Calculations on Ca₂AlTaO₆ (space group R-3) with SevenNet-0 (machine-learned potential) (remark: without LO-TO splitting) yield a highest optical phonon frequency at Γ of 840 cm-1.
Calculations on WC-type ZrS (space group P-6m2) (under biaxial strain of -1% in the (10-10) plane) with hybrid DFT (HSE06) (remark: without LO-TO splitting) yield a highest optical phonon frequency at Γ of 344 cm-1.
Calculations on K3EuBi2S6 (space group C2/m) with MACE-MPA-0 (machine-learned potential) (remark: without LO-TO splitting) yield a highest optical phonon frequency at Γ of 221 cm-1.
Calculations on Sc3Rh2Pt (space group P4/mmm) with PET-MAD-S 1.6 (machine-learned potential) (remark: without LO-TO splitting) yield a highest optical phonon frequency at Γ of 287 cm-1.